DFT results

C5H10F6N2O4Se2 (space group P21/c) (on the lattice of C5H10F6N2O4S2) was studied in rVV10, where its theoretical direct gap E_g,dir equals 3.805 eV.
Within r²SCAN, CaSe2 (space group C2/c, monoclinic) (remark: doubtful) is found to have a hole effective mass m_h* harmonically averaged over directions of 0.966 mₑ.
LaNiRuIn2 (space group P4/nmm, tetragonal) was studied in PBEsol, where its DOS within ~0.2 eV of E_F equals 0.531 states/eV per atom.
AgAuNiSn (space group P3m1, trigonal) (at 5 GPa) was studied in r²SCAN, where its volume per atom equals 16.8 Å^3/atom.